{"formula": "monoclinic Al3BP4", "sg": "#8", "case": "V_B[0], 32-atom cell", "xc": "GGA-PBE", "remark": "doubtful: the cell, or its vacuum, may be too small for this result", "mean radial displacement of the defect's first coordination shell (positive outward) [Å]": 0.358, "largest displacement magnitude among host-lattice atoms [Å]": 0.823}
{"formula": "tetragonal MnFeNi", "sg": "#107", "xc": "GGA-PBEsol", "remark": "doubtful", "longitudinal sound velocity vl (polycrystalline) [km s⁻¹]": 6.554, "S-wave velocity of the polycrystalline material [km s⁻¹]": 3.754, "θD from elastic constants [K]": 568.8}